DFT results

At the r2SCAN on r2SCAN+rVV10 geometries level, a C atom (bonded to N and 2 C; C-N 1.30 Å, C-C 1.43 to 1.51 Å) of gaseous N,N'-dimethyl-2,4-pentanediimine (enamine) (Hnacnac) (isolated molecule) shows a ground-state Bader charge of C of 0.69 e and a QTAIM charge of C in the presence of the core hole, including the hole's charge of -0.63 e.
At the rev-vdW-DF2 level, H abstraction from SiH4* forming SiH3* and H* on Rh(111) functionalized with 1.9 acac per nm² (1.57 nm² cell, acac: acetylacetonate) (remark: this method missed its lab check on clean surfaces' barriers; any barrier to entering the layer is left out; the saddle is mainly another motion than the bond's breaking) shows an apparent activation barrier, referenced to the gas-phase reactant of -0.38 eV.
At the r2SCAN+rVV10 level, the etch step (*O)SiCl3 + HCl(g) + H2O(g) → *OH + H2O(g) + SiCl4(g) (HCl breaking the last Si-O back bond, with H2O as the proton's relay; once the site has reacted with 2 HCl) on amorphous SiO2 with 4.1 OH per nm² (at the Si that starts bonded to O at 1.61, Cl at 2.01, Cl at 2.03 and Cl at 2.04 Å, whose 1.61 Å bond breaks, 1.45 nm² cell) (remark: one patch of a glass that a learned potential made; one site of one small amorphous model; the surface is metastable, as it has a lower form) shows a length of the newly formed O–H bond in the product of 0.98 Å.
At the transition-state theory on HSE06-D3(BJ)//r2SCAN+rVV10 level, MoCl5 adsorbed on a full inhibitor layer of benzotriazole (bound by benzotriazole + OH* → C6H4N3* + H2O; 3.6 per nm²), less one molecule per cell, on amorphous Al2O3 with 7.2 OH/nm² (1.11 nm² periodic slab model) (remark: not checked against measurements; one patch of a glass that a learned potential made; the slab has a lower form; with estimated vibrations) shows an Arrhenius E_des for intact molecular desorption at 400 °C of 1.49 eV, a log10 of the rate constant for non-dissociative desorption in s⁻¹ at 250 °C of 4.5, a log10 of the rate constant for non-dissociative desorption in s⁻¹ at 400 °C of 7.7 and a log10 of the rate constant for non-dissociative desorption in s⁻¹ at 550 °C of 9.7.
At the scalar-relativistic MP2 level, an isolated neutral V–Ir atom pair (zero of energy at infinitely separated atoms, lowest electronic state obtained) (remark: not checked against measurements) shows a pair interaction energy at an interatomic distance of 0.8 Å of 385.8 eV and a pair interaction energy at an interatomic distance of 0.9 Å of 222.0 eV.
According to harmonic transition-state theory on rev-vdW-DF2, the reaction Cu(acac)* + O* → Cu(CH3C(O)CHC(CH2)O)* + OH* on Cu(111) (acac: acetylacetonate) (remark: this method missed its lab check on barriers) has a log₁₀(k_1/s⁻¹), forward step, per site with θ = 1 for each adsorbed reactant, T = 200 °C of 6.4, a log₁₀(k_1/s⁻¹), forward step, per site with θ = 1 for each adsorbed reactant, T = 300 °C of 7.3, a log₁₀(k_1/s⁻¹), forward step, per site with θ = 1 for each adsorbed reactant, T = 400 °C of 7.9 and a lg(k_rev/s⁻¹) at 300 °C, site-normalised, unit coverages of 8.0.
At the r2SCAN+rVV10 level, a surface N atom (bonded to 2 H, and to C of the adsorbate; accepting an H bond from N; 0.7 Å above the adsorbate-free surface's top heavy atom) beside reacted W(CO)6 (turned into C6H2NO6W (with NH2 from the slab, on Si)) on (0001) surface of β-Si3N4 with NH2 and NH coverages of 6.0 and 6.0 nm⁻² (at a coverage of 0.67/nm²) (remark: other products may be lower) shows a N-H bond length (min) of 1.00 Å, a longest N–H bond of 1.01 Å, a surface–adsorbate N–C bond length of 1.32 Å and a H···A hydrogen-bond length (accepted from N) of 2.36 Å.
At the B2GP-PLYP-D3(BJ)//ωB97X-D3(BJ) level, the unimolecular gas-phase decomposition of Zr(OH)4 to Zr(OH)3 + OH (remark: not checked against measurements) shows a BDE at 0 K of 5.40 eV.
At the HSE06 on r2SCAN geometries level, a Ga atom (neighbours O at 1.85, 1.86 and 1.87 Å; H at 1.67 Å; nearest metal Zn at 3.08 Å; 1.67 Å from the defect) at an O vacancy holding one H (charge -1; as H on metal; the missing O was bonded to 2 Ga and 1 Zn; nearest metals Zn at 1.7 Å, Ga at 1.8 Å, Ga at 2.6 Å, Zn at 2.9 Å and In at 3.2 Å) in a-In–Ga–Zn–O with cation ratio In:Ga:Zn = 2:1:2 (remark: such values missed their lab check; a learned potential made the glass; it may ionize in a larger cell; metals trap two of the electrons, and in HSE06 such forms are almost never as stable as charge +1; includes a lasting rearrangement of the glass) shows a ⁷¹Ga C_Q of 26.8 MHz and an EFG asymmetry parameter η of 0.60.
According to r2SCAN+rVV10, zinc blende Zn0.67Mg0.33O with uncompensated vacancies on 2.08% of the O sites (stress-free, one quasi-random Zn32Mg16O47 cell) (remark: not checked against measurements) has a unit-cell parameter a of 4.527 Å.
At the LDA + Kubo-Greenwood on PBEsol geometries level, randomly placed Ti atoms on Si sites in TiSi2 (space group Cmcm) (12.1 per 100 lattice sites, or 18% of the Si sites, atoms at rest, averaged over directions) (remark: not checked against measurements; a cell changed shape, which a film might not allow) shows a residual (zero-temperature) resistivity of 192 μΩ·cm and a residual resistivity per unit defect concentration of 16 μΩ cm per % of sites.
According to scalar-relativistic PBE0, an isolated neutral Cu–Cs atom pair (zero of energy at infinitely separated atoms, lowest electronic state obtained) (remark: not checked against measurements; the basis may hold a barely bound electron too tightly) has a pair interaction energy at an interatomic distance of 0.4 Å of 4514.5 eV.
At the r2SCAN+rVV10 level, the reaction Mo(CO)6 → Mo(CO)5* + CO on amorphous InGaZnO4 with 6.9 OH/nm² (1.16 nm² periodic slab model) (remark: not checked against measurements; one patch of a glass that a learned potential made; the slab has a lower form) shows an adsorbed-product state energy with respect to the isolated reactants of -0.19 eV, a reaction energy from the separated reactants to the separated products of 0.01 eV and a product desorption energy of 0.20 eV.
At the ωB97X-D3(BJ) level, gaseous In(NEtMe)2 (name: bis(ethylmethylamido)indium) shows a Hirshfeld charge of the indium atom of 0.39 e, a Hirshfeld charge on each ethylmethylamido ligand of -0.20 e, a Hirshfeld spin population ρ_spin(In) of 0.58 and a Hirshfeld spin population on each ethylmethylamido ligand of 0.21.
According to ωB97X-D3(BJ), NbI5 + CH3OH → Nb(CH3O)I4 + HI (gas-phase protonolysis) has a molar reaction entropy Δ_rS at T = 298 K and p = 1 bar of -8.8 J/(mol K) and a reaction zero-point energy change ΔE_ZPE of -10.7 kJ mol⁻¹.
At the r2SCAN on r2SCAN+rVV10 geometries level, a freestanding (010)-oriented HfO2 thin film 6 cation layers thick, cut from the ferroelectric orthorhombic Pca2_1 phase (polar along c, each face carrying 1 NH in place of 1 O per 26 Å²) (remark: not checked against measurements) shows a surface energy γ (mean of both faces, relative to the crystal and free NH3 and H2O at 0 K) of 2.75 J/m2, an energy with respect to the bulk monoclinic (P21/c) phase and isolated NH3 and H2O molecules at 0 K of 815.8 meV per cation, an E(parent bulk) − E(monoclinic P21/c bulk) of 61.7 meV per cation and a substitution energy relative to the clean slab, per O replaced by NH, with NH3 as reactant and H2O as by-product (negative if exothermic) of 1.107 eV.
At the transition-state theory on r2SCAN+rVV10 with RPBE's prefactor level, a single Cu adatom on the Co_0.75Bi_0.25 top layer of Co(0001) (remark: not checked against measurements; the adatom is metastable, as it's lower once it enters or rearranges the surface; the added element's arrangement is assumed) shows a per-path rate constant for hopping in the lowest-barrier direction at 25 °C of 140000 s⁻¹, a per-path rate constant for hopping in the lowest-barrier direction at 100 °C of 3.7e+06 s⁻¹, a per-path rate constant for hopping in the lowest-barrier direction at 250 °C of 1.6e+08 s⁻¹ and a per-path rate constant for hopping in the lowest-barrier direction at 400 °C of 1.3e+09 s⁻¹.
At the HSE06 (partly with r2SCAN force constants) + T-matrix and Boltzmann transport level, As on Al's site in wurtzite AlN (space group P63mc) (neutral, averaged over directions) (remark: the same calculation in r2SCAN missed its lab check) shows a k_L (300 K, defect conc. 1e17 cm⁻³) of 338 W/(m K), a lattice thermal conductivity κ_L (300 K, 1e18 defects/cm³) of 322 W/(m K), a lattice thermal conductivity at room temperature for a defect concentration of 1 × 10¹⁹ cm⁻³ of 252 W/(m K), a 300 K lattice thermal conductivity at a defect density of 1E20 cm-3 of 118 W/(m K) and a κ_L at room temperature with 1 × 10²¹ defects/cm³ of 36.7 W/(m K).
According to transition-state theory on rev-vdW-DF2//r2SCAN+rVV10, tricarbonyl(trimethylenemethane)ruthenium adsorbed on a full inhibitor layer of benzaldehyde (bound by benzaldehyde → C7H5O* + ½ H2; 2.5 per nm²), less one molecule per cell, on bare Ru(0001) (1.57 nm² cell, gas at 10 Pa) (remark: not checked against measurements; it binds more strongly between the inhibitors; with estimated vibrations) has a base-10 logarithm of the equilibrium fractional coverage of the intact adsorbate at 250 °C, without reactions of -8.2.
At the ωB97M-V//ωB97X-D3(BJ) level, gaseous CH2=CF (name: 1-fluorovinyl radical) (remark: not checked against measurements; spin-contaminated) shows a first vertical ionization energy of 10.37 eV.
At the PBE0-D3(BJ)/SMD//B3LYP-D4 level, the aqueous cleavage of the P-O bond of PO(OH)2-OPO(OH)2 (a cluster model of phosphosilicate glass) by F⁻ (1 M etchant, 3 more waters treated explicitly, associative channel) (remark: this method missed its lab check; the change with temperature is unreliable) shows a log10 of the per-bond transition state theory rate in s⁻¹ at 80 °C in 1 M etchant of -0.5.
According to B2GP-PLYP-D3(BJ)//ωB97X-D3(BJ), the gas-phase dissociation SiMe2(OH) → SiMe2 + OH (remark: not checked against measurements) has a BDE at 0 K of 4.35 eV.
At the r2SCAN+rVV10 level, a full inhibitor layer of methanethiol (bound by MeSH → CH3S* + ½ H2) on clean TiN(100) (1.78 nm² supercell, coverage of 6.2 molecules/nm²) (remark: this method missed its lab check on layers' densities and losses; its electronic state is in doubt) shows an average energy change of the reaction per molecule of -1.19 eV and a reaction energy of putting back the most weakly held molecule of -0.66 eV.
According to ωB97X-D3(BJ), gaseous cyclo[CH(CH3)CHCHCHCH] has a permanent dipole moment of 0.47 D.
At the harmonic transition-state theory on optB88-vdW//rev-vdW-DF2 level, the elementary step CH3C(O)CHC(CH2)O* + * → CH3CCHC(CH2)O* + O* on θ-CuAl2(001) with Al termination (remark: the same calculation in rev-vdW-DF2 missed its lab check on barriers) shows a log10(k_1/s⁻¹), forward step, T = 200 °C of 11.4, a log10(k_1/s⁻¹), forward step, T = 300 °C of 11.8, a log10(k_1/s⁻¹), forward step, T = 400 °C of 12.0 and a lg(k_rev/s⁻¹) at 300 °C, site-normalised, unit coverages of 0.8.
At the PBE0-D3(BJ)//ωB97X-D3(BJ) level, gaseous AlH2Et (name: ethyldihydridoaluminium) (remark: not checked against measurements) shows an AEA of 0.33 eV and a first VDE of the corresponding monoanion of 0.96 eV.
According to r2SCAN+rVV10 on rescaled rev-vdW-DF2 geometries, N in place of one Si atom 4.4 Å below the Si-terminated tetragonal WSi2(112) surface (N relaxes off the site) (remark: the same calculation in rev-vdW-DF2 missed its lab check on pure metals) has a formation energy of substitutional N at the Si site relative to NH3(g) − 3/2 H2(g) and Si(s) of 4.30 eV.
According to r2SCAN+rVV10//rev-vdW-DF2, the (110) surface of CuAl (space group C2/m) (outer planes as cut: Al/Cu/Cu/Cu at depths of 0.0/0.2/0.6/1.0 Å, axes: 12.1 × 4.1 × 6.9 Å) (remark: not checked against measurements) has a surface energy γ (at mid-range chemical potentials) of 1.87 J/m2.
According to transition-state theory on rev-vdW-DF2//r2SCAN+rVV10 (no better than guessing on published processes), the initial uptake of RuO4 after the inhibitor ethanol (100 Pa; a full layer wherever it stays) on bare TiN(100) compared with a-Si3N4 terminated by 4.3 NH2 and 4.3 NH groups per nm² (partial pressure of the precursor: 10 Pa) (remark: this method missed its lab check on sticking probabilities; first steps on ideal surfaces, not a film's selectivity; one patch of a glass that a learned potential made; the slab has a lower form; this approach missed its lab check on selectivity; uptake on Si3N4 is rough; uptake on TiN(100) is rough) has a log10(rate on TiN(100) / rate on Si3N4) at 150 °C of 9.5 and a log10(rate on TiN(100) / rate on Si3N4) at 250 °C of 9.0.
According to HSE, nitrogen incorporated in place of oxygen in an amorphous In-Zn-O network (In-to-Zn ratio of 5 to 1) (at an O position whose bonds to In were 2.08, 2.13, 2.17 and 2.27 Å long before the defect was created) (remark: a learned potential made the glass; not checked against measurements, and a related check on crystals missed; a single hole may be bound too weakly; one site in one model) has a (0/+1) level's depth below the conduction band minimum of 0.36 eV, a (-1/0) level's depth below the conduction band minimum of 0.74 eV, a (0/+1) level relative to the valence band maximum of 1.39 eV and a (-1/0) level relative to the valence band maximum of 1.01 eV.
According to RPBE, Mo (space group Im-3m) (in shear on (123) along [-1-11], other stresses relaxed) (remark: the same calculation in r2SCAN missed its lab check) has a theoretical shear strength at the first true-stress peak of 14.8 GPa.
At the CCSD(T)//ωB97X-D3(BJ) level, the gas-phase reaction e + InH(OH)2 → In(OH)2 + H⁺ + 2e (remark: not checked against measurements) shows a reaction threshold energy from thermochemistry at 0 K of 16.53 eV.